DFT results

compound & space group & system & theory & result & experimental value \\
\hline
IrTaSi & Pnma & H interstitial & r²SCAN & binding energy of an extra hydrogen atom to the host lattice -0.64 eV; lattice volume expansion due to a single hydrogen interstitial 1.8 Å^3; net spin moment change of the simulation cell after inserting one hydrogen atom 0.00 μ_B & - \\
CdInGaS4 & I-4 & - & HSE06 & calculated smallest valence-to-conduction band separation at the same k-point 2.94 eV; calculated E$_{gap}$ with SO coupling 2.91 eV & CdInGaS4 (phase not stated): smallest direct gap = 2.85 eV (single crystal, 77 K, optical absorption edge), band gap = 2.58 eV (single crystal, 20 K, indirect, optical absorption edge) \\
MnAg3In2 & Pm & (10-1) surface & r²SCAN & surface energy 0.85 J m⁻² & - \\
MgLi$_2$SiTe$_2$Se$_2$ & P1 & - & r2SCAN+rVV10 & volume per atom 26.8 Å³/atom & - \\
AcY$_2$Se$_4$ & Cmcm & (131) surface plane & r²SCAN & surface energy 0.65 J m⁻² & - \\
MnFe5Al6 & Cmmm & (132) surface & r²SCAN & surface energy 1.67 J m⁻² & - \\
BeCd$_2$HgO$_4$ & Pmn2$_1$ & - & r²SCAN & calculated band gap 0.35 eV & - \\
Y$_4$GeSe$_8$ & F-43m & - & r2SCAN+rVV10 & mass density 4.76 g/cm³; cohesive energy 4.90 eV/atom; density of states at the Fermi level 0.213 per eV per atom & - \\